DFT results

DFT (r2SCAN) predicts that a Zn atom (neighbours O at 1.93, 2.01 and 2.11 Å; H at 1.78 Å; nearest metal Ga at 2.79 Å; 1.66 Å from the defect) at an O vacancy holding one H (charge -1; as H on metal; the missing O was bonded to 2 In, 1 Ga and 1 Zn; nearest metals Zn at 1.7 Å, Ga at 1.7 Å, In at 2.0 Å, In at 2.3 Å and Zn at 3.2 Å) in amorphous InGaZnO4 (cooled at 3 K/ps) (remark: not checked against measurements; a learned potential made the glass; it may ionize in a larger cell; metals trap two of the electrons, and in HSE06 such forms are almost never as stable as charge +1; without the cell's charged background, about 0.2 eV higher per unit of positive charge; with the core hole its sign may differ) has an initial-state zinc 1s core-electron binding energy minus its mean value in the film without defects of 0.89 eV and an initial-state zinc 1s core-electron binding energy minus that of the same atom without the defect of 0.78 eV.
ωB97X-D3(BJ) gives gaseous GeCl(NH2)3 (name: triaminochlorogermane) a Ge partial atomic charge (Hirshfeld) of 0.52 e, a Cl partial atomic charge (Hirshfeld) of -0.22 e and a Hirshfeld partial charge of each amido group of -0.10 e.
PBE0-D3(BJ)//ωB97X-D3(BJ) predicts that the gas-phase ligand exchange Ru(dmpd)2 + Al(CH3)3 → Ru(dmpd)(CH3) + Al(dmpd)(CH3)2 (dmpd: 2,4-dimethylpentadienyl) (remark: not checked against measurements) has a H(TS) − ΣH(isolated starting reactants) at 298 K for step 1 of 2 on the singlet path of 55.8 kJ mol⁻¹.
r2SCAN+rVV10 gives the etch step (*N)2(*NH)Si(OH) + H2O(g) → (*N)2Si(OH)2···*NH2 (H2O adding across the Si-N back bond (to *NH)) on (0001)-oriented β-Si3N4 covered by NH2 and NH species at respective areal densities of 6.0 and 6.0 per nm² (1.50 nm² cell) a change Δp in the outward component of the cell's electric dipole moment from the starting surface to the final state with products adsorbed of 0.05 e Å.
r2SCAN+rVV10 gives a surface Ru atom (bonded to O and 9 Ru, and to Hf of the adsorbate; 1.2 Å below the adsorbate-free surface's top heavy atom; one of 2 alike) beside the adsorbed product of the step Hf(NMe2)4 → Hf(NMe2)3* + NMe2* on Ru(0001), with a quarter layer of O in hcp hollows (2×2) (coverage 0.99 per nm²) (remark: the product may have lower forms) a Ru-O bond distance of 2.08 Å, a shortest Ru–Ru bond length of 2.54 Å, a longest Ru–Ru bond length of 2.83 Å and a distance from surface Ru to the bonded Hf atom of the adsorbate of 2.74 Å.
rev-vdW-DF2 predicts that H(ads) on the Cu (111) facet (2.0 H atoms/nm², most stable site) has a lowest of the three H normal-mode frequencies in a rigid host of 792 1/cm, a second lowest of the three H normal-mode frequencies in a rigid host of 808 1/cm and a highest of the three H normal-mode frequencies in a rigid host of 1033 1/cm.
transition-state theory on r2SCAN+rVV10 with PBEsol's prefactor gives a single Ir adatom at an Ni-substituted A-type step of Ir(111), with every second edge atom replaced by Ni (remark: this method missed its lab check on barriers; the adatom is metastable, as it's lower once it enters or rearranges the surface; the slab's magnetism may be an artefact; the added element's arrangement is assumed) a hop frequency per pathway along the bottom of the step at 25 °C of 7.8e-12 s⁻¹, a hop frequency per pathway along the bottom of the step at 100 °C of 4.6e-07 s⁻¹, a hop frequency per pathway along the bottom of the step at 250 °C of 0.12 s⁻¹ and a hop frequency per pathway along the bottom of the step at 400 °C of 130 s⁻¹.
DD-PBE0 on r2SCAN geometries predicts that Ga dissolved interstitially in amorphous silicon nitride SiN:H with 20% H (charge +1, Fermi level at mid-gap, mean over cells' lowest sites) (remark: not checked against measurements; the glass is a bond-switching model; the guest binds to a flaw of the glass in some cells) has a solution energy with a gas-phase Ga atom as reference of -1.61 eV.
r2SCAN+rVV10 gives a top Zr atom (originally bonded to 6 F) carrying 2 hfac (the surface has 2 F fewer) on β-ZrF4(-111) surface (1.80 nm² cell) a net Bader charge on the Zr atom of 2.83 e, a total ligand charge by Bader partitioning of -1.29 e, an outward displacement of the Zr atom of 0.65 Å, a shortest Zr–surface bond length of 1.99 Å and a number of unbroken bonds between the Zr atom and the surface of 3.
DFT (PBEsol) predicts that interstitial Ir in IrAl (space group Pm-3m) (remark: the same calculation in r2SCAN missed its lab check on diffusion in compounds; pairs of vacancies form at almost no cost in this crystal) has a diffusion activation energy Q, E_f + Em, stoichiometric composition at 300 °C of 8.28 eV.
DD-PBE0 predicts that a H2 molecule at an interstitial site in amorphous InGaZnO with an In:Ga:Zn ratio of 1:1:4 (Fermi level at the conduction band minimum, against H2 gas) (remark: a learned potential made the glass; not checked against measurements) has a site-to-site standard deviation of the formation energy E_f of undissociated H2 beside voids (charge 0) of 0.13 eV.
ωB97M-V//ωB97X-D3(BJ) gives gaseous TaCl2(OEt) (name: dichloro(ethoxo)tantalum) (remark: spin-contaminated) a Ta 5d component of the MO emptied upon vertical ionization of 67 %, a Ta 6s component of the MO emptied upon vertical ionization of 29 % and an rms radius of the hole orbital for vertical ionization of 1.5 Å.
optB88-vdW//rev-vdW-DF2 gives Co(cyclo[CCHCHCHCH])Cp adsorbed on Al/Co-terminated CoAl(110) (remark: the same calculation in rev-vdW-DF2 missed its lab check) a formation energy E_f with respect to solid cobalt and gaseous CH4 and H2 of 10.04 eV.
B2GP-PLYP-D3(BJ)//ωB97X-D3(BJ) gives the gas-phase dissociative ionization e⁻ + Ir(acac)(C2H4) → Ir(acac)⁺ + C2H4 + 2 e⁻ (acac: acetylacetonato) (remark: not checked against measurements) a thermochemical threshold at 0 K of 9.52 eV.
r2SCAN+rVV10 predicts that a free-standing β-Ga2O3 (100) slab (C2/m phase) with 6 cation layers (indexed on a 12.2 × 3.0 × 5.8 Å cell, 2×1 cell, with 2 H2O taken up on each face per 35 Å² cell) (remark: not checked against measurements; sensitive to the arrangement of H) has an average nearest-neighbour bond length in cation plane 1 starting from the higher-vacuum-level face of 1.916 Å, an average nearest-neighbour bond length in cation plane 2 starting from the higher-vacuum-level face of 1.931 Å, an average nearest-neighbour bond length in cation plane 3 starting from the higher-vacuum-level face of 1.929 Å, an average nearest-neighbour bond length in cation plane 4 starting from the higher-vacuum-level face of 1.930 Å, an average nearest-neighbour bond length in cation plane 5 starting from the higher-vacuum-level face of 1.929 Å and an average nearest-neighbour bond length in cation plane 6 starting from the higher-vacuum-level face of 1.941 Å.
r2SCAN on HSE06 geometries gives the Ge_Si–Ge_Si pair in α-quartz SiO2 (space group P3221) (charge -1, spin 1/2, about C1 symmetry, nucleus: Si with 4 O at 1.58 to 1.63 Å, 3.2 Å from the atom with the most spin) (remark: this charge is never the stable one) a spin density integrated over the atom's Voronoi cell of 0.004 electrons.
DFT (r2SCAN) gives LaPdAs (space group P63/mmc) (r2SCAN structure) a (ρ₀λ)_a, constant mean free path of 108 ×10⁻¹⁶ Ω m², a ρ₀λ product along c (constant mean free path approximation) of 403 ×10⁻¹⁶ Ω m² and a resistivity scaling figure of merit ρλ (constant-λ approximation, from orientation-averaged σ) of 143 ×10⁻¹⁶ Ω m².
r2SCAN+rVV10 predicts that HfCp2Me2 adsorbed on Si(100)-(2×1), with one OH and one H on each dimer, and every OH on the same side of the row (coverage 0.85 per nm², intact) (remark: not checked against measurements) has an energy of adsorption, negative when adsorption is favorable of -0.77 eV.
PBEsol (partly with r2SCAN force constants) + T-matrix and Boltzmann transport gives N_C in diamond (C) (charge -1, no free-carrier scattering, 1e20 defects/cm³) (remark: the same calculation in r2SCAN missed its lab check on dopants that give free carriers; from a small supercell, whose images affect the defect strongly) a κ_lat at room temperature with boundary scattering (L = 20 nm) of 68.3 W/m·K, a κ_lat at room temperature with boundary scattering (L = 100 nm) of 202 W/m·K and a κ_lat at room temperature with boundary scattering (L = 1000 nm) of 468 W/m·K.
DLPNO-CCSD(T)/CBS//B3LYP-D4 plus ωB97M-V/SMD solvation gives aqueous Si-N acid hydrolysis of Si(NH2)2(OH)-N(SiH3)2 (SiN cluster model) with H3O⁺ (3 further explicit waters, etchant at 1 mol/L, an alternative to the lowest path found, associative path) (remark: this method missed its lab check; ωB97M-V's Si-N barriers are far below those from measured etch rates) a ΔG‡ at 25 °C (maximum rise in G from the reactants or any prior minimum) of 89.5 kJ mol⁻¹.
rev-vdW-DF2 predicts that a single Br-for-Si substitution in the terminating Si plane of Mo3Si(110) (Br relaxes off the site) (remark: this method missed its lab check on pure metals) has a substitution energy ΔE_sub (Br source: HBr gas minus 0.5 H2, Si sink: solid Si) of 0.20 eV and a seg. energy (ref. like site at depth 3.2 Å, negative favors this site) of -4.84 eV.
r2SCAN+rVV10 predicts that wurtzite AlN with Zn on 8.33% of the cation sites and Ti on 8.33% of the cation sites ((0001) film at -2% biaxial strain, one quasi-random Al40Zn4Ti4N48 cell) (remark: not checked against measurements) has a static relative permittivity εr normal to c at constant strain of 8.46 and a static dielectric constant parallel to c at constant strain, ε∥^S of 10.71.
B2GP-PLYP-D3(BJ)//ωB97X-D3(BJ) gives the gas-phase ion-pair formation e⁻ + Co(acac)3 → Co(acac)2⁺ + acac⁻ + e⁻ (acac: acetylacetonato) (remark: not checked against measurements) a thermochemical threshold at 0 K of 6.65 eV.
r2SCAN ΔSCF on r2SCAN+rVV10 geometries predicts that a surface Ni atom (bonded to 6 Si, and to Mo of the adsorbate; 1.3 Å below the adsorbate-free surface's top heavy atom) beside intact adsorbed MoO2Cl2 on bare NiSi(010), in the setting Pnma, whose b is the shortest axis (coverage 0.89 per nm²) (remark: its lab check passed, but had no case like this; the thin slab distorts; the surface is metastable, as it has a lower form; its calibration, in a metal, may not carry over) has a Ni 2p3/2 binding energy (referenced to the Fermi level, calibrated to one measured line) of 853.54 eV.
DFT (r2SCAN) gives an O atom (bonded to 1 In, 1 Ga and 2 Zn at 1.91 to 2.15 Å) (the lower in coupling of 2 such) in amorphous In-Ga-Zn oxide (In:Ga:Zn = 1:1:2) (defect-free, quenched sample 4) (remark: such values missed their lab check; a learned potential made the glass) a nuclear quadrupole coupling constant C_Q of ¹⁷O of -3.02 MHz and a η (EFG) of 0.52.
harmonic transition-state theory on optB88-vdW//rev-vdW-DF2 predicts that the conversion of adsorbed MoO(NH2)Cl4 to adsorbed MoO(HCl)(NH)Cl3 on Mo/N-terminated β-Mo2N(001) (remark: the same calculation in rev-vdW-DF2 missed its lab check on barriers) has a 200 °C forward rate constant, log10(k/s⁻¹) of -4.0, a 300 °C forward rate constant, log10(k/s⁻¹) of -0.9, a 400 °C forward rate constant, log10(k/s⁻¹) of 1.3 and a log10 of the reverse rate coefficient in s⁻¹ at 300 °C of 5.6.
RPBE on r2SCAN geometries predicts that W_Ti in Ti (space group P63/mmc) (remark: not checked against measurements) has a heat of solution of W from bulk tungsten of 0.75 eV.
DFT (r2SCAN) predicts that a free-standing 0.22 nm thick (110) film of W (space group Im-3m) (1 atomic layer, 300 K, current along [1-1-1]) (remark: not checked against measurements) has a conductance per unit width in the ballistic limit (Fermi energy shifted by -0.2 eV) of 8.94 G₀/nm, a conductance per unit width in the ballistic limit (Fermi energy shifted by -0.1 eV) of 8.88 G₀/nm, a conductance per unit width in the ballistic limit (Fermi energy shifted by +0.1 eV) of 8.87 G₀/nm and a conductance per unit width in the ballistic limit (Fermi energy shifted by +0.2 eV) of 8.90 G₀/nm.
r2SCAN + one-dimensional multiphonon theory with HSE06 coupling predicts that the P_C–V_Si pair in 4H-SiC (space group P63mc) (on the hexagonal site of C and the quasi-cubic site of Si, net spin 1 μB at charge -2 and 0 μB at charge -3, in a metastable form at charge -3) (remark: the same atoms are lower as another defect; such values missed their lab check badly, and real capture can be far faster) has a direct multiphonon-emission cross section for conduction-band electron capture at room temperature, q = -2 of 1.5e-19 cm².
ωB97X-D3(BJ) gives the gas-phase reaction MoOF4 + SiH3NHSiH3 → Mo(N(SiH3)2)(OH)F4 (second reactant: a molecular model of an imide bridge; surface modeled: silicon nitride) a r_H–N (broken bond, product geometry) of 3.64 Å, a Mayer bond index for the cleaved H-N bond in the product of 0.00, a Mo–N internuclear separation for the product's new bond of 1.88 Å, a Mo–N Mayer bond order in the product (new bond) of 1.22, a H–O internuclear separation for the product's new bond of 0.97 Å and a H–O Mayer bond order in the product (new bond) of 0.92.
PBE0-D3(BJ)//ωB97X-D3(BJ) predicts that the gas-phase dissociative electron attachment e⁻ + BMe3(AsH3) → BMe2(AsH3) + CH3⁻ (remark: not checked against measurements) has a thermochemical threshold at 0 K of 3.81 eV.
PBE0-D3(BJ)//ωB97X-D3(BJ) predicts that the gas-phase dissociative ionization e⁻ + Si(NMe2)(OH) → Si(OH) + NMe2⁺ + 2 e⁻ (remark: not checked against measurements; a ground state's spin is unsure; the ion is taken intact, though it has a lower isomer) has a thermochemical threshold at 0 K of 12.54 eV.